First-principles data

Task: estimate the HSE06 result for CdGeN₂ (I4̄2d).
Answer: calculated minimum direct energy gap 2.038 eV

Task: estimate the r2SCAN result for K₂PbSTe (P2₁/m).
Answer: mean clamped-ion dielectric constant 5.009 and orientationally averaged refractive index in the long-wavelength limit 2.238